DFT results

At the WC level, ordered Zr0.5Ti0.5Ge in Pmma, orthorhombic shows a N(E) within ~0.4 eV of E_F of 0.550 states/eV per atom. At the r²SCAN level, CuZrSiP in P4/nmm, tetragonal shows a N(E) within ~0.4 eV of E_F of 0.171 states/eV per atom. According to HSE06, HfZrAl in C2/m (2 + 2 superlattice) has a N(E) within ~0.4 eV of E_F of 0.603 states/eV per atom. According to optPBE-vdW, CrNbB3 in Amm2, orthorhombic (1 + 1 superlattice) has a N(E) within ~0.4 eV of E_F of 0.472 states/eV per atom, a spin polarization near the Fermi level of 8.56 % and a largest single-site spin moment (m_max) of 1.194 μ_B.